crystal & symmetry & method & remark & atomic volume [Å³ per atom] \\
\hline
In2AlGaSe4 & Cm, no. 8 & DFT (LDA) & - & 25 \\
CrPb4 & Im-3m, no. 229 & GAM & not the ground state & 35 \\